Computed values

With DFT-r2SCAN, we obtain for an As atom occupying a Sn lattice site in hexagonal Hf-Zr-Mn-Sn compound Hf₃Zr₃MnSn₂ (P6̄2m) (16.7% As doping) a lattice constant a of 7.788 Å, a lattice constant c of 3.569 Å, an average nearest-neighbor distance at the 9-coordinate dopant site of 2.909 Å and a relative variation of the volume per atom of -1.551 %.
Calculations on a neutral Cu vacancy (next to 4 Ag, 2 Al and 6 Cu) in Ag6Cu5Al (Amm2) (36-atom cell) with DFT-r2SCAN yield a near-Fermi-level density of states (DOS, window half-width ≈ 0.4 eV) of 0.302 states/eV per atom.
Calculations on a neutral Ba-on-Ca antisite (next to 12 Al, 3 Ba and 1 Ca) in rhombohedral Ba-Ca-Al compound BaCa₃Al₈ (R3m) (48-atom host supercell, chemical potentials taken from the elemental phases) with MACE-MPA-0 (machine-learned potential) yield a formation energy of 0.40 eV.
With DFT-HSE06, we obtain for an In atom occupying a vanadium lattice site in A15 V₃Pd (Pm3̄n) (on 1 of 24 sublattice sites) a substitution energy E_sub of 0.19 eV.